First-principles data

| crystal | space group | system | theory | remark | change in rigid work of separation per Ta atom relative to the pure crystal [eV] | theoretical cohesive strength for rigid-block separation [GPa] | relative change in maximum cleavage stress compared with the pristine crystal [%] |
|---|---|---|---|---|---|---|---|
| Ru | P63/mmc | cleavage through a sheet of Ta on Ru sites in the (0001) plane, 5.26 Ta per nm² or 1 per 3 primitive cells of the plane, neutral cell, cut between atomic planes 2.13 Å apart | r²SCAN | not checked against measurements | -0.20 | 38.1 | -3.7 |